DFT results

Task: estimate the BEEF-vdW result for Ir1 Mo1 Nb2 Ru4 (P4/mmm, no. 123).
Answer: density of electronic states g(E) within roughly 0.2 eV on either side of the Fermi level 1.126 states/eV per atom

Q: What does rVV10 give for Cu2 Mg3 Si2 Zn1 (P3m1, no. 156) (cell parameters taken from Mg3Ir2ZnSi2)?
A: The density of electronic states g(E) within roughly 0.2 eV on either side of the Fermi level is 0.321 states/eV per atom.

Q: What does r2SCAN meta-GGA give for Ag1 Ca3 Mg2 (P4/mmm, no. 123) (cell parameters taken from Ca3AgIn2)?
A: The density of electronic states g(E) within roughly 0.2 eV on either side of the Fermi level is 0.762 states/eV per atom, the Drude plasma energy ħω_p averaged over directions is 5.394 eV, the in-plane Drude plasma frequency is 5.455 eV, the unscreened plasma frequency along c is 5.271 eV, the orientation-averaged ρλ product is 11.67 10⁻¹⁶ Ω m² and the bulk resistivity × MFP, basal plane is 11.46 10⁻¹⁶ Ω m².

Q: What does DFT (PBEsol) give for Cu2 La1 Sb2 Zr1 (P-3m1, no. 164) (remark: doubtful: the average over energy may be far from the value at the Fermi level itself, and can even change the other way)?
A: The density of electronic states g(E) within roughly 0.2 eV on either side of the Fermi level is 0.434 states/eV per atom.

Task: estimate the r2SCAN meta-GGA result for Ag1 Cd2 Zn1 (Pm, no. 6).
Answer: density of electronic states g(E) within roughly 0.2 eV on either side of the Fermi level 0.238 states/eV per atom, arithmetic mean of the Voigt and Reuss shear moduli 13.78 GPa, isotropic Young's modulus in the Voigt–Reuss–Hill (VRH) scheme 38.97 GPa, Drude plasma energy ħω_p averaged over directions 7.864 eV, orientation-averaged ρλ product 11.11 10⁻¹⁶ Ω m² and VRH Poisson's ratio 0.414

Q: What does MS2 give for Mg3YZn4 (P4/mmm)?
A: The density of electronic states g(E) within roughly 0.2 eV on either side of the Fermi level is 0.424 states/eV per atom.

Q: What does DFT (PBEsol) give for C1 Nb1 Ta1 (P31m, no. 157)?
A: The density of electronic states g(E) within roughly 0.2 eV on either side of the Fermi level is 0.390 states/eV per atom, the arithmetic mean of the Voigt and Reuss shear moduli is 140.9 GPa, the isotropic Young's modulus in the Voigt–Reuss–Hill (VRH) scheme is 360.3 GPa, the c11 is 454.2 GPa, the c12 is 183.2 GPa and the c13 is 172.2 GPa.

Task: estimate the GFN1-xTB (tight binding) result for 2H-niobium disulphide (-2.4% isotropic strain within the (0001) plane) (remark: doubtful: it relaxed to a cell whose proportions differ from the given one's by over 8%).
Answer: density of electronic states g(E) within roughly 0.2 eV on either side of the Fermi level 1.265 states/eV per atom, elastic strain energy 7.597 meV/atom and average of the two in-plane principal stresses (tension taken as positive) -3.926 GPa

Task: estimate the r2SCAN+rVV10 result for Sc2P (P4/nmm).
Answer: density of electronic states g(E) within roughly 0.2 eV on either side of the Fermi level 0.710 states/eV per atom

Q: What does r2SCAN meta-GGA give for Ca1 Co2 Si1 Sn1 (I4mm, no. 107)?
A: The density of electronic states g(E) within roughly 0.2 eV on either side of the Fermi level is 0.372 states/eV per atom.

Q: What does HISS give for Au1 Fe4 Nb1 (F-43m, no. 216) (cell parameters taken from ZrFe4Au)?
A: The density of electronic states g(E) within roughly 0.2 eV on either side of the Fermi level is 0.371 states/eV per atom, the spin polarization ratio near the Fermi energy is 8.87 % and the max. atomic spin moment ms is 3.208 Bohr magnetons.

Task: estimate the vdW-DF2 result for Ir1 Mo1 V2 (Fm-3m, no. 225).
Answer: density of electronic states g(E) within roughly 0.2 eV on either side of the Fermi level 1.298 states/eV per atom

Task: estimate the PBEsol+SOC result for Cu1 Mn1 Zn6 (P4/mmm, no. 123).
Answer: density of electronic states g(E) within roughly 0.2 eV on either side of the Fermi level 0.328 states/eV per atom, max. atomic spin moment ms 3.053 Bohr magnetons and maximum on-site orbital magnetic moment (absolute value) 0.013 Bohr magnetons

Task: estimate the HSE12s result for Nb2 Os1 (P-3m1, no. 164).
Answer: density of electronic states g(E) within roughly 0.2 eV on either side of the Fermi level 0.297 states/eV per atom

Task: estimate the LDA+SOC result for Hf2Ru (P4/mmm).
Answer: density of electronic states g(E) within roughly 0.2 eV on either side of the Fermi level 0.702 states/eV per atom

Q: What does HSEsol give for TiCoAgCu (P4mm) (at 8 GPa)?
A: The density of electronic states g(E) within roughly 0.2 eV on either side of the Fermi level is 0.700 states/eV per atom and the mean Fermi speed is 2.757 10⁵ m/s.

Q: What does MS1 give for As1 In4 N2 P1 (P3m1, no. 156)?
A: The density of electronic states g(E) within roughly 0.2 eV on either side of the Fermi level is 0.092 states/eV per atom.

Q: What does WC give for Sc3Bi2Se (Immm)?
A: The density of electronic states g(E) within roughly 0.2 eV on either side of the Fermi level is 0.441 states/eV per atom.

Task: estimate the HSE03+SOC result for Hf2TiN2 (R-3m) (+2.25% shear strain between [0001] and [1-100]) (remark: doubtful: the average over energy may be far from the value at the Fermi level itself, and can even change the other way).
Answer: density of electronic states g(E) within roughly 0.2 eV on either side of the Fermi level 0.305 states/eV per atom

Task: estimate the HISS result for Co1 Pt8 (I4/mmm, no. 139).
Answer: density of electronic states g(E) within roughly 0.2 eV on either side of the Fermi level 0.446 states/eV per atom, spin polarization ratio near the Fermi energy -20.34 % and max. atomic spin moment ms 2.558 Bohr magnetons

Q: What does SCAN give for S1 Se3 Ti1 Zr1 (P3m1, no. 156)?
A: The density of electronic states g(E) within roughly 0.2 eV on either side of the Fermi level is 0.305 states/eV per atom.

Q: What does DFT (PBEsol) give for Au5 Mn1 (P-62m, no. 189)?
A: The density of electronic states g(E) within roughly 0.2 eV on either side of the Fermi level is 0.435 states/eV per atom, the spin polarization ratio near the Fermi energy is -30.87 %, the arithmetic mean of the Voigt and Reuss shear moduli is 34.85 GPa, the isotropic Young's modulus in the Voigt–Reuss–Hill (VRH) scheme is 97.39 GPa, the c11 is 209.1 GPa and the c12 is 147.2 GPa.

Q: What does WC give for D022 vanadium trialuminide?
A: The density of electronic states g(E) within roughly 0.2 eV on either side of the Fermi level is 0.250 states/eV per atom and the mean Fermi speed is 2.000 10⁵ m/s.

Task: estimate the vdW-DF2 result for Ni5InP (P4/mmm).
Answer: density of electronic states g(E) within roughly 0.2 eV on either side of the Fermi level 0.292 states/eV per atom